DFT results

formula  symmetry  case  method  result
TaMoS2Se2  #156  under biaxial strain of -4.5% in the (0001) plane, other dimensions fixed  DFT (LDA)  DOS near EF (about ±0.2 eV) 0.507 states/eV per atom
Tl2TeCl6  #225  -  DFT-PBEsol  direction-averaged hole mass mh (harmonic mean) 7.040 m0
In2Al2PBi3  Pmm2  +2.4% biaxial strain in the (010) plane  DFT-PBEsol  calculated E_gap 0.0 eV
IrCu3Al8  #21  (010) plane strained biaxially by -1.5%  DFT-PBE  calculated E_gap 0.0 eV
chalcopyrite ZnSiP2  I-42d  -  DFT-PBE  elastic constant C13 60.94 GPa; elastic constant C33 133.1 GPa; elastic constant C44 69.65 GPa; Hill-averaged Poisson ratio 0.236; isotropic aggregate VP 6.843 km s⁻¹; speed of sound (shear waves, polycrystal) 4.021 km s⁻¹
TaCr5N6  P-6m2  -  PET-OMat-S (machine-learned potential)  bulk modulus B0 349 GPa
Gd2Fe15Cu2  #166  -  PBE+U  calculated gap between occupied and unoccupied bands at the sampled k-points (may overestimate the band gap, reported as 0 below 0.1 eV) 0.00 eV
W2Re2SSe7  Pm  +3.6% uniaxial strain along [100]  r2SCAN+D3(BJ)  atomic volume 20 Å3/atom